Computed values

crystal & system & method & remark & binding energy E_b of the gallium 2p3/2 level with respect to the vacuum level of the surface without adsorbates (calibrated to one measured line) [eV] \\
\hline
clean β-Ga₂O₃(010) slab & surface Ga atom (bonded to 3 O, and to O of the adsorbate; 0.1 Å above the adsorbate-free surface's top heavy atom) beside intact adsorbed hexafluoroacetylacetone (enol), 0.73 nm⁻² coverage & r2SCAN ΔSCF on r2SCAN+rVV10 geometries & its lab check passed, but had no case like this; the surface is metastable, as it has a lower form; its calibration, in a metal, may not carry over; at best metastable, as a reacted form is lower; a bond of the surface opens & 1123.58 \\
bare (10-10) face of GaN & surface Ga atom (bonded to 3 N, and to O of the adsorbate; 0.1 Å below the adsorbate-free surface's top heavy atom; one of 5 alike) beside reacted W(CO)6 (split into C6O5W (on Ga and N) and O (on Ga)), 1.01 nm⁻² coverage & r2SCAN ΔSCF on r2SCAN+rVV10 geometries & its lab check passed, but had no case like this; its calibration, in a metal, may not carry over; other products may be lower & 1122.07 \\